First-principles data

[DFT (r2SCAN)] α-quartz silica(0001) surface, 9.2 Å thick layer (remark: doubtful: it includes the strain energy of another functional's geometry): surface energy = 2.5 J m⁻² [lab value: SiO2 (quartz, P3121): mean surface energy 0.78 J/m² (powder)]
[PET-OMAD-S (machine-learned potential)] In2GaSb3 (indium gallium antimonide) [Imm2], (010) face, 6.8 Å thick layer: surface energy = 0.5 J m⁻²